DFT results

PBE+U run on orthorhombic SnGeSi2O8 [Immm] finished: orientationally averaged effective hole mass (harmonic average) = 1.404 mₑ
GGA-PBEsol run on orthorhombic TaHfGeO6 [Imm2], pressure: 10 GPa finished: V/N = 9.8 Å^3/atom